DFT results

formula  symmetry  functional  energy of formation [eV/atom]
NdPd2As2  I4/mmm  r2SCAN+rVV10  -0.94
Cd3PI3  P-3m1  r2SCAN+rVV10  -0.46